Computed values

Calculations on a Zn atom (bonded to 4 O; 3.96 Å from the defect) at an O vacancy (charge +2; the missing O was bonded to 1 In and 2 Zn; nearest metals In at 2.1 Å, Zn at 2.3 Å, Zn at 2.4 Å, Zn at 3.1 Å and Zn at 3.1 Å) in amorphous ternary oxide containing indium and zinc in a mole ratio of 1 to 5 with HSE06 on r2SCAN geometries (remark: such values missed their lab check; a learned potential made the glass) yield a ⁶⁷Zn quadrupole coupling C_Q (eQV_zz/h) of 16.7 MHz.
Calculations on a Zn atom (bonded to 4 O; 3.85 Å from the defect) at an O vacancy (charge 0; the missing O was bonded to 3 Ga; nearest metals Ga at 1.4 Å, Ga at 1.5 Å, Ga at 2.8 Å, Ga at 3.4 Å and Ga at 3.6 Å) in amorphous ternary oxide containing gallium and zinc in a mole ratio of 2 to 1 with LAK on r2SCAN geometries (remark: such values missed their lab check; a learned potential made the glass; includes a lasting rearrangement of the glass) yield a ⁶⁷Zn quadrupole coupling C_Q (eQV_zz/h) of 13.4 MHz.
With LAK on r2SCAN geometries, we obtain for a Zn atom (bonded to 4 O; 3.99 Å from the defect) at an O vacancy with one H 2.2 Å away (charge -1; as H on metal; the missing O was bonded to 2 In and 2 Ga; the metals nearest to the vacant site are In at 1.5 Å, Zn at 1.7 Å, In at 2.3 Å, Ga at 2.8 Å and Ga at 3.7 Å) in amorphous In-Ga-Zn oxide (In:Ga:Zn = 4:2:3) (remark: such values missed their lab check; a learned potential made the glass; metals trap two of the electrons, and in HSE06 such forms are almost never as stable as charge +1) a ⁶⁷Zn quadrupole coupling C_Q (eQV_zz/h) of 24.9 MHz.
Calculations on a Zn atom (bonded to 4 O; 3.82 Å from the defect) at an O vacancy holding one H (charge -1; as H on metal; the missing O was bonded to 4 Zn; nearest metals Zn at 1.6 Å, Zn at 1.8 Å, Zn at 1.8 Å, Zn at 2.5 Å and Zn at 3.4 Å) in amorphous ternary oxide containing gallium and zinc in a mole ratio of 1 to 5 with LAK on r2SCAN geometries (remark: such values missed their lab check; a learned potential made the glass; metals trap two of the electrons, and in HSE06 such forms are almost never as stable as charge +1) yield a ⁶⁷Zn quadrupole coupling C_Q (eQV_zz/h) of -14.7 MHz.